Compound, Symmetry, Case, Method, Remark, Result
Ca3Ni4Sn4, I-43m, "neutral Ni vacancy, 33-atom cell, from the pure elements", vdW-DF-C09, doubtful: it includes the strain energy of another functional's geometry, ΔEf 0.74 eV
(101) In1 Mg2 Rh3 surface, P4/mmm, 11.9-Å-thick slab, DFT-PBEsol, -, surface formation energy 1.94 J m-2